Computed values

* hexagonal SrGaAl [P-6m2], (11-20) surface plane, 8.7 Å film: DFT (PBEsol) electron work function 3.6 eV
* Janus PtSSe [P3m1], two-dimensional crystal, 4 layers: PBE+D3(BJ) (remark: doubtful) electron work function 5.6 eV
* Ga8Te3Se3S2 [P3m1], neutral Ga vacancy (site 2 of 8), 48-atom cell: PBE+D3(BJ) mean outward displacement of first-shell atoms from the defect site -0.537 angstrom, largest host-atom relaxation distance 0.904 angstrom
* Hf3Ta2S6Se4 [P3m1], P substituting for Se (site 4 of 4), 1 in 12: rev-vdW-DF2 electronic density of states near the Fermi level (within about 0.4 eV) 0.334 states/eV per atom
* 1T-platinum diselenide [P-3m1], two-dimensional crystal, 5 layers: PBE+D3(BJ) mean nearest-neighbour distance 2.523 angstrom, thickness excluding van der Waals radii 22.07 angstrom, avg. interlayer spacing 4.867 angstrom
* monoclinic TiW7 [P2/m], vanadium incorporated on the Ti sublattice, 1 in 4: PET-MAD-S 1.6 (machine-learned potential) substitutional energy 0.1 eV
* rhombohedral Ba3Ta2O8 [R-3m]: DFT (PBEsol) CBM effective mass 0.42 m0
* monoclinic Y2ScGaN4 [Cm], (010) surface plane, 4.9 Å film: PW91 (remark: doubtful: it includes the strain energy of another functional's geometry) γ_surf 2.3 J m-2
* rhombohedral SrZrPd2Sb2 [R3m]: DFT (PBEsol) theoretical HOMO-LUMO gap 0.068 eV
* trigonal Cd2HgS3 [P3m1], V_{S}^× (site 6 of 6), 36-atom cell, from the pure elements: DFT (PBEsol) ΔEf 2.7 eV
* NiTeSe [P3m1], (11-20) surface, 9.3 Å film: WC (remark: doubtful: it includes the strain energy of another functional's geometry) γ_surf 0.7 J m-2
* Si4C3Ge [Pmm2], neutral Cu interstitial, 32-atom cell: DFT-LDA electronic density of states near the Fermi level (within about 0.4 eV) 0.096 states/eV per atom
* tetragonal BaPbSn2O6 [I-42m], (100) surface plane, 8.8 Å film: DFT (PBE) valence band maximum below the vacuum level 5.7 eV
* γ-magnesium orthosilicate, Ga_{Si}, 25% Ga: LAK net spin magnetisation per cell 1 Bohr magnetons, maximum spin magnetic moment on a single atom 0.154 Bohr magnetons
* hexagonal HfNi2Sb [P63/mmc], Nb_{Hf}, 12.5% Nb: r2SCAN meta-GGA length of lattice vector a 4.170 angstrom, unit-cell parameter c 8.189 angstrom, mean dopant–neighbour distance over the 14 closest atoms 2.906 angstrom, lattice volume change on a per-atom basis -0.568 %
* PbAs2O6 [P-31m], (11-20) surface, 5.0 Å film: DFT (PBE) γ_surf 0.4 J m-2
* tetragonal La2MnFeSi2 [P-4m2]: DFT (PBE) (remark: doubtful: it includes the strain energy of another functional's geometry) energy relative to the composition-weighted average of LaFeSi and LaMnSi in their P4/nmm forms 13.54 meV/atom
* AlTaO4 [C2/c], (010) surface, 10.0 Å film: DFT (PBEsol) mean nearest-neighbour distance 1.846 angstrom, film thickness t from the outermost nuclear positions 9.306 angstrom, minimum nearest-neighbour distance 1.762 angstrom
* rock-salt YSe [Fm-3m], (001) surface, 11.4 Å film: r2SCAN meta-GGA electronic density of states near the Fermi level (within about 0.2 eV) 0.453 states/eV per atom
* tetragonal HfSiS [P4/nmm]: DFT (PBEsol) largest normal-mode wavenumber at the simulation cell's Brillouin-zone center 436.6 cm-1
* tetragonal Ti5C2N3 [I4/mmm], Hf_{Ti} (next to 2 C and 4 N), 20% Hf: DFT (PBEsol) length of lattice vector a 3.046 angstrom, unit-cell parameter c 21.63 angstrom, mean dopant–neighbour distance over the 6 closest atoms 2.188 angstrom, lattice volume change on a per-atom basis 5.324 %
* SnPbSSe, two-dimensional crystal: HSE06@PBE (remark: doubtful) valence band maximum below the vacuum level 4.9 eV
* Cr4O4BrCl3, two-dimensional crystal: PBE+U maximum spin magnetic moment on a single atom 2.946 Bohr magnetons
* SrSn3 [Pm-3m]: DFT (PBEsol) (remark: doubtful: it includes the strain energy of another functional's geometry) ΔHf -0.5 eV/atom
* trigonal Ge11Si [P3m1], Si_{Ge}^× (site 8 of 11), 48-atom cell, Si-rich: r2SCAN meta-GGA (remark: doubtful: it includes the strain energy of another functional's geometry) ΔEf 0.1 eV
* Ag2In3 [P-3m1], (0001) surface, 11.7 Å film: DFT-LDA (remark: doubtful: it includes the strain energy of another functional's geometry) γ_surf 0.7 J m-2
* hexagonal boron nitride [P-6m2], two-dimensional crystal, 1 layer: rev-vdW-DF2 E_vac − E_CBM 1.7 eV [lab value: BN (cubic, F-43m): electron affinity -0.3 eV]
* MgCdTe2 [R3m], (11-20) surface, 9.3 Å film: DFT (PBEsol) valence band maximum below the vacuum level 5.6 eV
* rhombohedral SnGeSeTe [R3m], (11-20) surface plane, 8.5 Å film: optB88-vdW (remark: doubtful: it includes the strain energy of another functional's geometry) γ_surf 0.4 J m-2
* hexagonal LiAgF2 [P63/mmc]: DFT (PBEsol) average volume per atom 11 Å3/atom
* trigonal Mg2CdZnO4 [P3m1]: DFT (PBE) harmonic mean of the directional hole effective masses 1.099 m0
* trigonal Ga4SeS3 [P3m1], V_{Ga}^× (site 3 of 4), 32-atom cell: PBE+D3(BJ) mean outward displacement of first-shell atoms from the defect site 0.022 angstrom, largest host-atom relaxation distance 0.882 angstrom